Calculated properties

| Crystal | Space group | Case | Theory | Remark | Work function Φ [eV] | measured |
|---|---|---|---|---|---|---|
| orthorhombic Co2MoSi2V | Pmn2_1 | (100) slab, 3.5 Å film | DFT-LDA | - | 4.9 | - |
| ZrTe2 | P-3m1 | sheet, 2 layers | DFT (PBEsol) | - | 5.0 | - |
| Zr2InC MAX phase | P63/mmc | (10-10) surface, 8.7 Å film | r2SCAN meta-GGA | - | 3.6 | - |
| iridium(IV) oxide (IrO2) | - | atomically thin sheet | DFT-LDA | - | 6.7 | - |
| Fe3Ni | Cmmm | (010) surface, 5.8 Å film | DFT (PBEsol) | - | 4.9 | - |
| cubic MoRe2Ti | Fm-3m | (110) slab, 11.0 Å film | DFT (PBE) | - | 4.7 | - |
| Co | Fm-3m | (001) surface, 5.2 Å film | DFT (PBEsol) | - | 4.9 | Co (fcc, Fm-3m): work function 5 eV |
| B2 CoFe | - | (110) slab, 11.9 Å film | DFT (PBEsol) | - | 5.0 | - |
| NbFeSb | F-43m | (110) surface, 8.3 Å film | r2SCAN meta-GGA | - | 4.2 | - |
| MoReS4 | Cm | sheet, 3 layers | DFT (PBE) | - | 4.4 | - |
| orthorhombic HfSi2Ti | Pmn2_1 | (100) slab, 3.7 Å film | DFT (PBEsol) | - | 4.2 | - |
| cubic copper (Cu) | Fm-3m | (110) slab, 5.1 Å film | AM05 | - | 4.5 | work function 4.5 eV (single crystal, (110) face, angle-resolved photoemission) |
| orthorhombic B2NiTa | Pnma | (001) slab, 4.1 Å film | DFT (PBEsol) | - | 5.0 | - |
| TiHf2NbC4 | C2/m | (010) surface, 7.9 Å film | DFT (PBE) | - | 3.4 | - |
| HfTiVN3 | P3m1 | (11-20) surface, 7.7 Å film | r²SCAN+rVV10 | doubtful | 3.4 | - |
| monoclinic AsCrP | C2/m | (100) slab, 7.3 Å film | r2SCAN meta-GGA | doubtful | 4.7 | - |